First-principles data

[LDA] MoVS4 (space group P-3m1), +0.5% uniaxial strain along [1-100]: density of states within about 0.4 eV of the Fermi level = 0.392 states/eV per atom, largest spin moment on one atom = 0.001 μB
[PBEsol] HfCo5NiGe6 (space group Cmm2, #35), at 15 GPa: density of states within about 0.4 eV of the Fermi level = 0.654 states/eV per atom, spin polarisation near the Fermi level = 1.61 %, largest spin moment on one atom = 0.101 μB
[optB88-vdW] ThCo3 (space group R-3m), +1% biaxial strain in the (0001) plane: density of states within about 0.4 eV of the Fermi level = 1.487 states/eV per atom, spin polarisation near the Fermi level = -9.81 %, largest spin moment on one atom = 0.373 μB
[PBE] Mn2PtNiSb2 (space group P-62m, #189): density of states within about 0.4 eV of the Fermi level = 0.640 states/eV per atom, spin polarisation near the Fermi level = -24.86 %, largest spin moment on one atom = 3.545 μB
[PBEsol] HfMoZrNbO8 (space group P2, #3): density of states within about 0.4 eV of the Fermi level = 0.229 states/eV per atom, spin polarisation near the Fermi level = 56.32 %
[PBE] B-phase vanadium(IV) oxide, +5.4% shear strain between [010] and [001]: density of states within about 0.4 eV of the Fermi level = 0.385 states/eV per atom, spin polarisation near the Fermi level = 95.13 %, largest spin moment on one atom = 1.273 μB
[PBE] Hf3Ta3BC5 (space group Cm, #8), -0.8% biaxial strain in the (001) plane: density of states within about 0.4 eV of the Fermi level = 0.263 states/eV per atom
[r2SCAN] In6GaSb7 (space group R3m, #160), +1.6% biaxial strain in the (0001) plane, other dimensions held (remark: doubtful): density of states within about 0.4 eV of the Fermi level = 0.040 states/eV per atom